Simulation summary

An O atom (bonded to 2 Al at 1.69 to 1.70 Å with an angle of 136°; 3.7 Å from the defect's centre; 1.9 Å into the amorphous Al2O3 from the interface) at an O vacancy (charge +2; 4.2 Å into the amorphous Al2O3 from the interface) in a stack of amorphous Al2O3 film on amorphous In3GaZn2O8 was studied in PBEsol ΔSCF on HSE06 geometries (remark: atoms' shifts narrowly missed their lab check; one small model of the interface; includes a wider rearrangement of the stack; includes this model's interface dipole), where its O 1s CLS vs. mean BE inside defect-free a-In3GaZn2O8 equals -0.07 eV, its initial-state contribution to the O 1s core-level shift relative to the mean line position inside defect-free amorphous In3GaZn2O8 equals -1.30 eV and its O 1s CLS, screening part (ref. mean line inside defect-free a-In3GaZn2O8) equals 1.23 eV. The reaction O-H* + AlEt3 → O-AlEt2* + C2H6 (AlEt3 = triethylaluminium) at a full inhibitor layer of (dimethylamino)trimethylsilane (bound by SiMe3(NMe2) + H* → SiC3H9* + C2H7N; 2.8 per nm²), less one molecule per cell, on amorphous SiO2 with 4.1 OH per nm² (1.45 nm² cell) was studied in ωB97M-V//r2SCAN+rVV10 (remark: not checked against measurements; one patch of a glass that a learned potential made; the slab has a lower form), where its energy of the transition state with respect to the separated reactants equals -0.41 eV, its Ea from the adsorbed state equals 0.74 eV, its inhibitor-induced shift in transition-state energy (inhibited minus uninhibited surface, each at its best site) equals 0.47 eV, its energy change of reaction from isolated reactants to adsorbed products equals -2.96 eV and its reaction energy to the fully separated products, referenced to the separated reactants equals -2.63 eV. Within GGA-PBEsol, Mn-doped tetragonal (P42/nmc) ZrO2 with Mn on 6.25% of cation sites and compensating vacancies on 3.12% of O sites (zero stress, one Zr30Mn2O62 special quasirandom structure (SQS)) (remark: not checked against measurements) is found to have an ε∞ (mean) of 5.58. The reaction O-H* + AlMe2(OiPr) → O-AlMe(OiPr)* + CH4 (AlMe2(OiPr) = isopropoxodimethylaluminium) on amorphous HfO2 with 6.7 OH per nm² (1.19 nm² cell) was studied in optB88-vdW//r2SCAN+rVV10 (remark: r2SCAN+rVV10 missed its lab check on barriers; includes a rearrangement of the surface; one patch of a glass that a learned potential made), where its Ea from the adsorbed state equals 0.97 eV.